Computed values

PBEsol predicts that LaPd₂In [R3̄m, rhombohedral] has a Debye temperature derived from elastic moduli of 226.8 K.

PBEsol gives Ba₃OS₂ [P3̄m1, trigonal] a Debye temperature derived from elastic moduli of 238.9 K.

HSE06 gives CsYIn₂Br₆ [R3, rhombohedral] a Debye temperature derived from elastic moduli of 71.28 K.

PBEsol predicts that MoNb₂TaC₄ [Pmmm, orthorhombic] has a Debye temperature derived from elastic moduli of 687.4 K.